Computed values

A Cl atom (in ClGe; bonded to Ge) of reacted GeCl4 (split into ClGe (on Ru) and 3 × Cl (on Ru)) on adsorbate-free Ru(0001) (surface coverage 0.99 nm⁻²) was studied in RPBE ΔSCF on r2SCAN+rVV10 geometries (remark: its lab check passed, but had no case like this; other products may be lower; a charge-transfer final state, so the main line may lie higher), where its Cl 2p3/2 binding energy (referenced to the Fermi level, calibrated to one measured line) equals 198.33 eV.